Simulation summary

Within HSE06, H on O's site in a stack of monoclinic ZrO2(010) between TiN(001) electrodes with 5.5 more O per nm² (2.0 Å from the electrode's outer plane at interface 1, at a site bonded to 1 Ti + 2 Zr, 9.2×10¹³ per cm²) (remark: one site in one model; the defect moves or rebonds away from this site; includes another atom's leaving its site) is found to have a Bader charge transfer from defect to electrode, in electrons gained by the electrode of 1.58 and a Bader charge on H of 0.64 e.
an orthorhombic Hf$_{0.5}$Zr$_{0.5}$O$_2$ MIM capacitor with (001)-oriented W electrodes and one Hf replaced by Si (1.0 Å from the electrode's outer plane at interface 1, at a site bonded to 6 O, 7.5×10¹³ per cm²) was studied in PBEsol (remark: one site in one model; the defect moves or rebonds away from this site), where its Bader charge transfer from defect to electrode, in electrons gained by the electrode equals -1.74 and its Bader charge on Si equals -0.57 e.
an O vacancy in a stack of monoclinic HfO2(010) between W(110) electrodes (1.3 Å from the electrode's outer plane at interface 2, at a site bonded to 1 Hf + 3 W, 9.4×10¹³ per cm²) was studied in PBEsol (remark: one site in one model), where its Bader charge transfer from defect to electrode, in electrons gained by the electrode equals 0.92.
O-site C in TiN(111)/o-phase Hf$_{0.5}$Zr$_{0.5}$O$_2$/TiN(111) (site coordinated to 3 Ti and 1 Zr, 1.4 Å from the electrode's surface plane at interface 1, 6.3×10¹³ cm⁻²) was studied in HSE06 (remark: one site in one model; the defect moves or rebonds away from this site; run without spin), where its Bader charge transfer from defect to electrode, in electrons gained by the electrode equals -0.26 and its Bader charge on C equals -2.07 e.
F at O's lattice site in an m-HfO$_2$(010) stack between TiN(001) electrodes, excess O 3.7 nm⁻² (site coordinated to 2 Hf and 1 Ti, 2.0 Å from the electrode's surface plane at interface 1, 9.4×10¹³ cm⁻²) was studied in PBEsol (remark: one site in one model), where its Bader charge transfer from defect to electrode, in electrons gained by the electrode equals 0.39 and its Bader charge on F equals -0.81 e.
Within r²SCAN, substitutional La at the Hf site in an amorphous HfO$_2$ stack between Ti$_3$AlC(001) electrodes (site coordinated to 1 Al and 5 O, 2.7 Å from the electrode's surface plane at interface 1, 7.2×10¹³ cm⁻²) (remark: one site in one model) is found to have a Bader charge transfer from defect to electrode, in electrons gained by the electrode of -0.14, a shortest bond length of the La atom, to O of 2.28 Å and a Bader charge on La of 2.00 e.
Within PBEsol, an O vacancy in a stack of amorphous HfO2 and amorphous SiO2 between TiN(001) electrodes with 1.7 more O per nm² (2.1 Å off the electrode's outermost plane at interface 1 (with a-HfO$_2$), site: 2 Hf + 1 Ti, 8.6×10¹³ per cm²) (remark: one site in one model; the defect moves or rebonds away from this site) is found to have a Bader charge transfer from defect to electrode, in electrons gained by the electrode of 1.14.
Within r²SCAN, an interstitial O atom in a stack of amorphous SiO$_2$ between two Ru(0001) electrodes, with 1.1 excess O atoms per nm² (at interface 2, 1.1 Å away from the last atomic plane of the electrode, 10.5×10¹³ cm⁻²) (remark: one site in one model) is found to have a Bader charge transfer from defect to electrode, in electrons gained by the electrode of -0.86, a shortest bond length of the O atom, to Ru of 1.97 Å and a Bader charge on O of -0.91 e.
Within PBEsol, O_i in an m-HfO$_2$(001) stack with TaN(001) electrodes on both sides (at interface 1, 1.9 Å away from the last atomic plane of the electrode, 7.5×10¹³ cm⁻²) (remark: one site in one model; the defect moves or rebonds away from this site) is found to have a Bader charge transfer from defect to electrode, in electrons gained by the electrode of 0.00 and a Bader charge on O of -1.24 e.
Within r²SCAN, interstitial H in a stack of monoclinic HfO2(010) between Mo(110) electrodes (1.2 Å from the electrode's outer plane at interface 1, 9.4×10¹³ per cm²) (remark: one site in one model) is found to have a Bader charge transfer from defect to electrode, in electrons gained by the electrode of -0.39, a shortest bond length of the H atom, to Mo of 1.87 Å and a Bader charge on H of -0.55 e.
Within r²SCAN, an interstitial O atom in a stack of amorphous Al$_2$O$_3$ between two W(110) electrodes, with 6.2 excess O atoms per nm² (at interface 2, 1.3 Å away from the last atomic plane of the electrode, 8.8×10¹³ cm⁻²) (remark: one site in one model) is found to have a Bader charge transfer from defect to electrode, in electrons gained by the electrode of -1.11, a shortest bond length of the O atom, to Al of 1.82 Å and a Bader charge on O of -1.36 e.
Within r²SCAN, F_i in a supercell of m-HfO$_2$(010) between Pt(111) electrode slabs (at interface 1, 1.9 Å away from the last atomic plane of the electrode, 9.4×10¹³ cm⁻²) (remark: one site in one model) is found to have a Bader charge transfer from defect to electrode, in electrons gained by the electrode of -0.57, a shortest bond length of the F atom, to Hf of 2.13 Å and a Bader charge on F of -0.77 e.
Within LAK, La on the Al site of an amorphous Al$_2$O$_3$ film stacked between Ru(0001) electrodes (site coordinated to 3 O and 2 Ru, 2.8 Å from the electrode's surface plane at interface 1, 10.5×10¹³ cm⁻²) (remark: one site in one model; the defect moves or rebonds away from this site; includes another atom's leaving its site) is found to have a Bader charge transfer from defect to electrode, in electrons gained by the electrode of 0.05 and a Bader charge on La of 2.05 e.
vacant O site in a stack of non-crystalline SiO$_2$ between TaN(001) contacts with 4.0×10¹⁴ more O atoms per cm² (amorphous SiO$_2$ region, 3.9 Å away from the last atomic plane of the electrode at interface 2, bonded to 2×Si, 8.0×10¹³ cm⁻²) was studied in r²SCAN (remark: one site in one model; unstable Bader basins), where its Bader charge transfer from defect to electrode, in electrons gained by the electrode equals -0.02.
N on the O site of an amorphous SiO$_2$ film stacked between Pt(111) electrodes (site coordinated to 2 Pt and 1 Si, 1.3 Å from the electrode's surface plane at interface 1, 9.9×10¹³ cm⁻²) was studied in LAK (remark: one site in one model; run without spin), where its Bader charge transfer from defect to electrode, in electrons gained by the electrode equals -0.02 and its Bader charge on N equals -1.33 e.
Within r²SCAN, the Al site occupied by Y in a stack of amorphous Al$_2$O$_3$ between two Mo(110) contacts with an extra 6.2 O per nm² (2.4 Å from the electrode's outer plane at interface 1, at a site bonded to 5 O, 8.9×10¹³ per cm²) (remark: one site in one model) is found to have a Bader charge transfer from defect to electrode, in electrons gained by the electrode of 0.07, a shortest bond length of the Y atom, to O of 2.12 Å and a Bader charge on Y of 2.13 e.
Within LAK, interstitial O in a stack of amorphous SiO2 between Mo(110) electrodes with 1.8 more O per nm² (1.2 Å from the electrode's outer plane at interface 1, 8.9×10¹³ per cm²) (remark: one site in one model) is found to have a Bader charge transfer from defect to electrode, in electrons gained by the electrode of -1.07 and a Bader charge on O of -1.14 e.
oxygen interstitial in an amorphous HfO$_2$ capacitor stack with Ru(0001) electrodes (at interface 2, 1.5 Å away from the last atomic plane of the electrode, 10.5×10¹³ cm⁻²) was studied in HSE06 (remark: one site in one model; run without spin), where its Bader charge transfer from defect to electrode, in electrons gained by the electrode equals -1.01 and its Bader charge on O equals -1.24 e.